Computed values

Formula & Space group & Case & Method & Remark & Result \\
\hline
Si interstitial in a-Ta$_2$N & - & relaxed from the largest voids, mean over sites & DFT (r2SCAN) & not checked against measurements; a learned potential made the glass; the glass settled further at some sites & solution energy relative to bulk Si -0.38 eV \\
excess Sr atom dissolved in methylated organosilicate (SiCOH), one –CH3 per Si & - & charge +2, Fermi level at mid-gap, mean over cells' lowest sites & DFT (r2SCAN) & not checked against measurements; the glass is a bond-switching model & solution energy relative to bulk Sr -0.87 eV; solution energy with a gas-phase Sr atom as reference -2.70 eV \\
wurtzite ZnO & - & $\mathrm{P_{Zn}}$, charge +3, no free-carrier scattering, averaged over directions & r2SCAN + T-matrix and Boltzmann transport & this method missed its lab check on dopants that give free carriers; the defect's scattering is probably a little low & defect concentration for a 10% reduction in lattice thermal conductivity at 300 K 5.5e+18 per cm³; defect concentration for a 50% reduction in lattice thermal conductivity at 300 K 8.9e+19 per cm³ \\
a-HfO$_2$/1L-MoS$_2$ heterostructure & - & model's only Hf atom bonded to eight O in the amorphous HfO2 in a stack & PBEsol on HSE06+D3(BJ) geometries & atoms' shifts narrowly missed their lab check; one small model of the interface; the frozen core made Hf's shifts 21% too large in test molecules & Hf 4f initial-state CLS with respect to the average line position in the a-HfO$_2$ interior 0.07 eV \\
gaseous Mo(CO)3(CNMe) & - & name: tricarbonyl(methyl isocyanide)molybdenum & ωB97M-V without VV10//ωB97X-D3(BJ) & not checked against measurements & electronic contribution to the mean static polarizability 19.8 Å^3 \\
ScCl adsorbed on Sc/Si-terminated ScSi(010) (axes c < a < b) & - & - & rev-vdW-DF2 & the program warned about an electronic state & Bader charge on the adsorbate (net) -0.11 e; work function shift on adsorption at 1 adsorbate per 1.16 nm² 0.40 eV; highest adsorbate normal-mode frequency (harmonic approximation) 288 cm^-1 \\
gaseous MeNH2 & - & name: methylamine & binary-encounter-Bethe (BEB) theory on Hartree-Fock orbitals with an ωB97M-V threshold & - & maximum total ionisation cross section by electron impact 5.69 Å² \\
pristine Cu(111) & - & reaction [C4H10O3P]* + HfCl4 → Cl* + [C4H10O3P]HfCl3* at a full inhibitor layer of butylphosphonic acid (bound by BuPO3H2 → PC4H10O3* + ½ H2; 5.4 per nm²), 1.48 nm² cell & rev-vdW-DF2//r2SCAN+rVV10 & not checked against measurements; a higher saddle may lie on the way; an inhibitor lifts off the surface, over an unknown barrier; includes a rearrangement of the surface; the top may be a constrained point on the way into the layer & apparent barrier (transition state vs. separated reactants) 0.79 eV \\
SiMe2(OMe)2 adsorbed on α-cristobalite SiO2(101) with 4.9 single silanols per nm² & - & coverage 0.61 per nm², intact & r2SCAN+rVV10 & - & shortest O-H···O hydrogen bond length, from surface H to acceptor O 1.72 angstrom; maximum change in C–O bond length upon adsorption 0.017 angstrom; maximum change in Si–O bond length upon adsorption 0.015 angstrom; maximum change in Si–C bond length upon adsorption -0.011 angstrom \\
low-density amorphous structure of InGaZnO$_4$ at 5.53 grams per cubic centimetre & - & O atom (bonded to 1 In, 1 Ga and 1 Zn; 3.40 Å from the defect) at interstitial H (charge +1; as a hydroxyl; nearest metals Zn at 2.3 Å, Zn at 2.4 Å, In at 2.5 Å, Ga at 2.7 Å and Ga at 3.4 Å) & DFT (r2SCAN) & such values missed their lab check; a learned potential made the glass & ¹⁷O quadrupole coupling C_Q (eQV_zz/h) 5.81 MHz; quadrupolar asymmetry parameter η$_Q$ 0.29 \\
near-interface N dangling bond with three Ga back bonds for SiO$_2$ on polar-oriented Al$_{0.25}$Ga$_{0.75}$N & - & 1.1 Å into the Al0.25Ga0.75N from interface 2, the N face, (000-1), of Al0.25Ga0.75N against SiO2, Fermi level at the VBM of Al0.25Ga0.75N, against H2 molecules & DFT (r2SCAN) & one site in one model; not checked against measurements & formation energy starting from the H-saturated site, charge state q = 0 2.57 eV; formation energy starting from the H-saturated site, charge state q = -1 3.99 eV \\
the gas-phase ion-pair formation e⁻ + SiH(NEt2) → Si(NEt2)⁺ + H⁻ + e⁻ & - & - & CCSD(T)//ωB97X-D3(BJ) & not checked against measurements & minimum energy thermochemically required for the reaction at 0 K 8.62 eV \\
erbium-doped HfO$_2$ in the polar Pca2_1 phase, Er on 6.25% of cation sites with compensating V_O on 1.56% of O sites & - & (001) film at -2% biaxial strain, one quasi-random Hf30Er2O63 cell & HSE06 on r2SCAN+rVV10 geometries & not checked against measurements; 4f levels left out & calculated bandgap (counting any defect levels) 4.91 eV \\
amorphous phase of Zn$_2$SiO$_4$ & - & reaction Si-O + HF → Si-F + H-O of one molecule with one Si-O bond, at one 1.6 Å bond picked for a low transition state, with the attacked Si bonded to 4 O, and the leaving O to 1 Si and 1 Zn at an angle of 109° to the bond & PBE0-D3(BJ) on r2SCAN+rVV10 geometries & the same calculation in r2SCAN+rVV10 missed its lab check on reaction energies; a learned potential made the glass; other bonds change too; the search is unsure in glasses with a metal & energy change on reaction, starting from the free gas and the gas-free glass (negative when favoured) -0.88 eV \\
bare Rh(111) surface & - & intact adsorbed BuSH, coverage 1.01 per nm² & r2SCAN on r2SCAN+rVV10 geometries & at best metastable, as a reacted form is lower & adsorbate-modified work function 3.85 eV \\
gas-phase reaction MoCl5 + HOSiH2OSiH2OH → Mo(OSiH2OSiH2OH)Cl4 + HCl & - & path: proton relay through the neighboring OH; second reactant: a molecular model of a pair of neighbouring silanols; surface modeled: silica & transition-state theory with Eckart tunneling on PBE0-D3(BJ)//ωB97X-D3(BJ) & not checked against measurements; the direct proton transfer may be lower; overstated, as the saddle lies below the reactants & log10(k$_∞$/cm³ molecule⁻¹ s⁻¹) at 100 °C -15.1; log10(k$_∞$/cm³ molecule⁻¹ s⁻¹) at 200 °C -15.6; log10(k$_∞$/cm³ molecule⁻¹ s⁻¹) at 300 °C -15.8; log10(k$_∞$/cm³ molecule⁻¹ s⁻¹) at 400 °C -16.0 \\
wurtzite GaN & P6$_3$mc & $\mathrm{Rh_{Ga}}$ & hybrid DFT (HSE06) & - & maximum stable charge state, q$_{max}$ 2 e; lowest charge state that is stable -1 e \\
β-Si$_3$N$_4$(0001) with NH$_2$ and NH coverages of 6.0 and 6.0 nm⁻² & - & band of the antisymmetric N-H stretch of weakly hydrogen-bonded NH2 bonded to Si (one mode per cell) at the reacting site after the step N-H* + SiMe3Cl → N-SiMe3* + HCl, 1.5 nm² cell & r2SCAN+rVV10 & such values missed their lab check in r2SCAN+rVV10; the product may have lower forms & harmonic vibrational frequency 3618 cm^-1; harmonic frequency with H replaced by D 2667 cm^-1 \\
TiSi$_2$ & Fddd & Cl bound to the Si vacancy, Cl next to 5 Ti and 9 Si, including the vacancy's formation, Cl taken from Cl2 gas, removed Si referred to the pure element & PBEsol on rescaled r2SCAN geometries & not checked against measurements & dissolution energy neglecting zero-point vibrations 1.08 eV; solution energy with zero-point vibrational energy (ZPVE) evaluated at the r2SCAN level 1.11 eV \\
gas-phase addition pathway from OsO$_4$ + SiH$_4$ to OsH(O)$_3$(SiH$_3$O) & - & - & ωB97X-D3(BJ) & - & entropy of the singlet transition state relative to the separated reactants at 298 K and 1 bar -125.8 J/(mol K); ZPE contribution to ΔH‡ relative to the separated reactants on the singlet surface 7.8 kJ/mol \\
interstitial H in amorphous In-Zn oxide (In:Zn = 1:5) & - & 150-atom sample no. 1, Fermi level at the conduction band minimum, against ½H2 & HISS & a learned potential made the glass; not checked against measurements & ΔE$_f$ of the most stable configuration among the sites, q = +1 -0.97 eV; defect formation energy at the lowest-energy site (q = -1, only the hydride counted for q = -1) 0.42 eV; formation energy of a hydroxyl with two nearby trapped electrons at the most stable site in charge state -1 -0.02 eV \\
zinc-blende AlAs & F-43m & Pb on Al's site & hybrid DFT (HSE06) & a lower state may be missing; this method missed its lab check on levels & spectral width of the emission at T = 300 K (h⁺ capture, initial q = 0) 0.29 eV \\
a shorted capacitor of polar (Pca21) Hf0.5Zr0.5O2 (001) between Ru(0001) electrodes & - & 8 cation planes thick, ordered alloy, hcp Ru strained to fit the film, abrupt single-domain model, polarization counted from cubic fluorite & RPBE on r2SCAN+rVV10 geometries & the same calculation in HSE06 missed its lab check; the electrode is strained by up to 5.9% & electron SBH at the interface on the tail side of the polarization vector 1.92 eV; Φ$_n$ (P pointing toward the interface) 2.11 eV; Schottky barrier for holes Φ$_{Bp}$ (P away from the contact) 2.25 eV; hole barrier Φ$_h$ at the interface with positive bound polarization charge 2.05 eV \\
pristine Ru(0001) & - & (1,3-cyclohexadiene)(p-cymene)ruthenium adsorbed, 1.01 nm² cell & r2SCAN+rVV10 & crowded by its periodic images; the adsorbed molecule has a nearly broken bond & change in the surface-normal dipole moment per cell on adsorption, positive if its positive end is on the vacuum side 0.93 e Å; work-function shift on adsorption -1.71 eV; ZPE correction to E$_{ads}$ -0.19 eV; adsorption entropy from harmonic vibrational frequencies at 250 °C and 1 bar -219 J/(mol K) \\
gaseous [VI4]2 & - & - & PBE0-D3(BJ) & a ground state's spin is unsure & total dipole moment 0.00 D; highest occupied molecular orbital eigenvalue, ε$_{HOMO}$ -7.15 eV; calculated HOMO-LUMO separation 2.53 eV; zero-point energy (ZPE) 17.7 kJ/mol; S⦵(298 K) 667 J/(mol K); harmonic frequency of the strongest IR band 320 cm^-1 \\
β-Ga$_2$O$_3$ (C2/m) with substitutional Si_Ga at a concentration of 1.6×10²¹ cm⁻³ (4.17% of Ga sites) & - & periodic array of neutral dopants, site beside 4 O, at the undoped r2SCAN lattice, site symmetry m, no spin-orbit coupling & LAK on r2SCAN geometries & not checked against measurements & electron–dopant scattering potential (rms matrix element × cell volume) for states 0.67 Å⁻¹ apart and 1.21 eV from the band edge 35 eV Å³ \\
chlorine substituting for oxygen in amorphous Ga$_2$O$_3$ & - & - & HISS & a learned potential made the glass; not checked against measurements & σ of ε(+1/-1) over sites 0.18 eV \\
Si–N bond-breaking reaction between HF and Si(NH$_2$)$_3$-NH$_2$ (silicon nitride in the cluster approximation) under aqueous conditions & - & 3 further explicit waters, etchant at 1 mol/L, associative path & DLPNO-CCSD(T)/CBS//B3LYP-D4 plus ωB97M-V/SMD solvation & this method missed its lab check & Gibbs free energy of the reactant complex relative to the separated reactants at 25 °C 3.2 kJ/mol; Gibbs free energy change at 25 °C from the separated reactants to transition state 1 (Si-F bond-forming step) 11.4 kJ/mol; relative Gibbs energy of the intermediate adduct (25 °C, separated reactants taken as zero) -50.2 kJ/mol; ΔG‡(TS2) with respect to the separated reactants for Si–N bond scission at 25 °C -32.8 kJ/mol; Gibbs free energy change from the separated reactants to the product complex at 25 °C -97.7 kJ/mol \\
free-standing h-BN monolayer with one B vacancy and one Cl atom on its surface & - & - & transition-state theory on HSE06-D3(BJ) on r2SCAN+rVV10 geometries & not checked against measurements; rough, by a factor of ten or more; no tunnelling & decimal logarithm of the 25 °C crossing rate in s⁻¹ over the through-sheet barrier from the as-landed state -27.4; decimal logarithm of the 400 °C crossing rate in s⁻¹ over the through-sheet barrier from the as-landed state -5.3 \\
bixbyite-type In$_2$O$_3$(111) prehydroxylated with 3.4 OH/nm² in bridge sites, after uptake of 2.3 HF/nm² & - & 1.78 nm² cell & r2SCAN+rVV10 & a rebuilt layer, which a real surface needn't reach & N$_{broken}$ (back bonds, per cell) 2 \\
free pair of neutral xenon and bismuth atoms & - & lowest electronic state found, spin-unrestricted & scalar-relativistic r2SCAN & - & spin-squared expectation value ⟨S²⟩ at 0.9 Å 1.76; spin-squared expectation value ⟨S²⟩ at 1 Å 0.76; spin-squared expectation value ⟨S²⟩ at 1.1 Å 0.76; spin-squared expectation value ⟨S²⟩ at 1.2 Å 0.76; spin-squared expectation value ⟨S²⟩ at 1.3 Å 0.76; spin-squared expectation value ⟨S²⟩ at 1.4 Å 0.76 \\
fluorine-terminated rutile SnO$_2$(110) (terminal F: 4.7 nm⁻², bridging F: 4.7 nm⁻²) after O → 2 F substitution at 0.8 sites/nm² & - & reaction O(surface) + F2(g) → 2 F(surface) + 1/2 O2(g), 1.29 nm² cell & HSE06//r2SCAN+rVV10 & not checked against measurements; a rebuilt layer, which a real surface needn't reach; sensitive to the slab's thickness & average reaction energy from zero to this coverage -3.01 eV \\